We ran DFT (r2SCAN) on orthorhombic intermetallic HfZr2 in No. 63 and found that its real part ε_1 of the complex permittivity for 633 nm light is -1.1 and its imaginary relative permittivity (2nk) at 633 nm is 30.
We ran DFT (r2SCAN) on ScRh2In in P4/mmm and found that its per-atom electron population of the occupied In(5p) states is 2.2 and its indium 5p band centre (filled states only, Fermi level at zero) is -3.47 eV.